Computed values

formula	symmetry	case	functional	remark	result
SiGe	P-6m2	-1% biaxial strain in the (10-10) plane	r2SCAN	-	unit-cell parameter c 6.388 Å; crystal density 3.987 g cm⁻³; average nearest-neighbor distance 2.365 Å; minimum first-shell distance around Si 2.347 Å; longest Si bond length in the first coordination shell 2.392 Å; strain perpendicular to the (10-10) plane 0.407 %
B2NP	P-6m2	-	rev-vdW-DF2	doubtful	unit-cell parameter c 6.671 Å